First-principles data

PtCuAl [P2/m] by r2SCAN → ρ_calc 11.72 g/cc, cohesive energy per atom 5.04 eV atom⁻¹, density of states at the Fermi level 0.303 per eV per atom